Cs2Ag3BH4 (R3m) | r²SCAN+rVV10, from the optical spectrum | Drude plasma frequency 2.72 eV
BaAg2CuTe3 (P21/m) | DFT-r2SCAN | mean atomic volume 27.6 Å³ per atom